First-principles data

With GGA-PBEsol, we obtain for O substituting for N in a TiN(001)/monoclinic ZrO₂(010)/TiN(001) stack (4.2 Å deep in the electrode from interface 1, site with 6 Ti nearest neighbours, areal density 9.2×10¹³ cm⁻²) (remark: one site in one model; the oxide holds a little charge at the Fermi level; only its sign was checked against measurements) a shift of the electron barrier (positive if the effective work function rises) of 0.01 eV. With HSE, we obtain for an N vacancy in a stack of monoclinic HfO2(010) between TiN(001) electrodes with 3.7 more O per nm² (4.2 Å deep in the electrode from interface 1, site with 6 Ti nearest neighbours, areal density 9.4×10¹³ cm⁻²) (remark: one site in one model; includes a wider rearrangement of the stack; only its sign was checked against measurements) a shift of the electron barrier (positive if the effective work function rises) of 0.15 eV. With GGA-PBEsol, we obtain for a Ta vacancy in a stack of monoclinic HfO2(001) between TaN(001) electrodes (interface 1, first electrode layer from the oxide, 4 nitrogen and 1 oxygen neighbours, N = 7.5×10¹³ cm⁻²) (remark: one site in one model; includes another atom's leaving its site; another form of the defect shifts it differently; includes a wider rearrangement of the stack; only its sign was checked against measurements) a shift of the electron barrier (positive if the effective work function rises) of -0.13 eV. With r²SCAN, we obtain for F on O's site in a stack of amorphous HfO2 between Ti3AlC(001) electrodes (1.8 Å from the electrode's outer plane at interface 1, at a site bonded to 1 Al + 2 Hf, 7.2×10¹³ per cm²) (remark: one site in one model; includes a wider rearrangement of the stack; the oxide holds a little charge at the Fermi level; only its sign was checked against measurements) a shift of the electron barrier (positive if the effective work function rises) of -0.07 eV.